First-principles data

Interstitial C next to interstitial N in diamond cubic Si (Fd-3m) (charge -1, Cs symmetry, local vibrational mode: the 5th highest of 6, mostly of atoms other than the defect's N and C) was studied in r²SCAN, where its ω_harm equals 591 cm-1 and its localised-mode wavenumber in the harmonic approximation for ¹⁵N rather than ¹⁴N on the defect's N site equals 590 cm-1.